r2SCAN predicts that monoclinic Nb6C5 (C2/m) has an average DOS within approximately ±0.4 eV of the Fermi level of 0.330 states/eV per atom. PBEsol predicts that W incorporated on the Hf sublattice (W_Hf) (site 5 of 5) in Hf7TiC4N4 (Pmm2) (1 in 14) has an average DOS within approximately ±0.4 eV of the Fermi level of 0.251 states/eV per atom. r2SCAN predicts that TiTaW (Imma) has an average DOS within approximately ±0.4 eV of the Fermi level of 0.740 states/eV per atom. r2SCAN gives a neutral missing Pt atom (v_Pt) (site 3 of 3) in Pt3NiSi4 (Pm) (32-atom cell) an average DOS within approximately ±0.4 eV of the Fermi level of 0.260 states/eV per atom. WC predicts that a neutral missing C atom (v_C) in CrCS (Pmn21) (24-atom cell) has an average DOS within approximately ±0.4 eV of the Fermi level of 0.650 states/eV per atom. r2SCAN gives a neutral Hf vacancy (site 1 of 3) in Hf3Zr2C2N3 (Cm) (30-atom cell) an average DOS within approximately ±0.4 eV of the Fermi level of 0.194 states/eV per atom. PBE+D3(BJ) predicts that a neutral Nb-on-W antisite in WNbS2Se2 (P-6m2) (24-atom cell) has an average DOS within approximately ±0.4 eV of the Fermi level of 0.495 states/eV per atom. PBE+D3(BJ) gives Ta incorporated on the W sublattice (Ta_W) in NbWS4 (P-6m2) (1 in 4) (remark: doubtful) an average DOS within approximately ±0.4 eV of the Fermi level of 0.470 states/eV per atom. PBE predicts that WMoP3As (Cm) has an average DOS within approximately ±0.4 eV of the Fermi level of 0.361 states/eV per atom. LDA gives PtSSe (P21/m) (remark: doubtful: the average over energy may be far from the value at the Fermi level itself, and can even change the other way) an average DOS within approximately ±0.4 eV of the Fermi level of 0.211 states/eV per atom. PBEsol predicts that Al8C3Si3 (Cm) has an average DOS within approximately ±0.4 eV of the Fermi level of 0.194 states/eV per atom. LAK predicts that Zn incorporated on the Si sublattice (Zn_Si) (next to 2 Ge and 6 Ni) in ordered NiSi0.75Ge0.25 (Pm) (16.7% Zn) has an average DOS within approximately ±0.4 eV of the Fermi level of 0.252 states/eV per atom. PBEsol predicts that As incorporated on the P sublattice (As_P) in ordered Ta0.5Nb0.5P (Imm2) (25% As) has an average DOS within approximately ±0.4 eV of the Fermi level of 0.244 states/eV per atom. PBE predicts that W4Sn3MoS16 (P-6m2) has an average DOS within approximately ±0.4 eV of the Fermi level of 0.168 states/eV per atom. optB88-vdW gives neutral Mo on the W site (Mo_W) in ordered W0.5Mo0.5N (P3m1) (under +1% of biaxial strain in the (0001) plane, 36-atom cell) an average DOS within approximately ±0.4 eV of the Fermi level of 0.585 states/eV per atom. PBEsol predicts that Zr3WCo2Si3 (Amm2) has an average DOS within approximately ±0.4 eV of the Fermi level of 0.558 states/eV per atom. revPBE gives BaSrNb2O6 (Fm-3m) an average DOS within approximately ±0.4 eV of the Fermi level of 0.256 states/eV per atom. PBEsol gives Ta3NbSi4C8 (I-4m2) an average DOS within approximately ±0.4 eV of the Fermi level of 0.512 states/eV per atom. LDA gives Mo3ReS5Se3 (Pm) an average DOS within approximately ±0.4 eV of the Fermi level of 0.265 states/eV per atom. r2SCAN+rVV10 gives a neutral Pt vacancy in PtAs2 (P-3m1) (27-atom cell) an average DOS within approximately ±0.4 eV of the Fermi level of 0.352 states/eV per atom. PBE gives Ga incorporated on the Ge sublattice (Ga_Ge) in CaPd2Ge2 (I4/mmm) (10% Ga) an average DOS within approximately ±0.4 eV of the Fermi level of 0.506 states/eV per atom. revPBE predicts that palladium (Fm-3m) (remark: doubtful) has an average DOS within approximately ±0.4 eV of the Fermi level of 1.577 states/eV per atom. LDA predicts that Fe2Co3Ni3 (P-4m2) (remark: doubtful) has an average DOS within approximately ±0.4 eV of the Fermi level of 0.994 states/eV per atom. PBE gives thiospinel FeNi2S4 an average DOS within approximately ±0.4 eV of the Fermi level of 0.546 states/eV per atom. LDA predicts that PbNbO3 (Pm-3m) has an average DOS within approximately ±0.4 eV of the Fermi level of 0.374 states/eV per atom. PBEsol predicts that LiPt2 (Fd-3m) (remark: doubtful) has an average DOS within approximately ±0.4 eV of the Fermi level of 0.391 states/eV per atom. r2SCAN+SOC predicts that Hg3Li (P63/mmc) has an average DOS within approximately ±0.4 eV of the Fermi level of 0.273 states/eV per atom. optB86b-vdW predicts that a neutral Hf-on-Si antisite (next to 6 Hf and 2 Si) in C49 HfSi2 (Cmcm) (30-atom cell) has an average DOS within approximately ±0.4 eV of the Fermi level of 0.273 states/eV per atom. r2SCAN gives Ti2NbVGe8 (C222) an average DOS within approximately ±0.4 eV of the Fermi level of 0.395 states/eV per atom and a TiVGe4–TiNbGe4 mixing energy (F222 endmembers as reference) of 0.972 meV atom⁻¹. PBEsol predicts that Ge2PbC3 (P3m1) has an average DOS within approximately ±0.4 eV of the Fermi level of 0.197 states/eV per atom. PBEsol gives PtAu (P4/mmm) an average DOS within approximately ±0.4 eV of the Fermi level of 0.832 states/eV per atom. PBEsol gives neutral Zr on the Ta site (Zr_Ta) (site 3 of 3) in Zr2Ta5C7 (C2/m) (28-atom cell) an average DOS within approximately ±0.4 eV of the Fermi level of 0.287 states/eV per atom.